With DFT (PBEsol), we obtain for tetragonal MoZnSr$_2$O$_6$ in #87 (remark: without LO-TO splitting) a highest phonon wavenumber at q = 0 (without LO–TO splitting) of 797 cm^-1.

With DFT (PBEsol), we obtain for tetragonal CuNaS in #129 (+1% biaxial strain in the (001) plane) a hole effective mass (harmonic mean over directions) of 0.269 m_0, a strain energy per atom of 0.905 meV/atom and a mean in-plane stress σ$_∥$ (positive = tensile) of 0.949 GPa.